DFT results

[optB88-vdW on rev-vdW-DF2 geometries] pristine (111) facet of Cu, ordered monolayer of the thiol C18H38S (R-SH → RS* + ½ H2, R = octadecyl), 4.55 × 10¹⁴ molecules/cm², 1 per cell (remark: not checked against measurements; noisy by about 0.05 eV): Φ_bare = 5.08 eV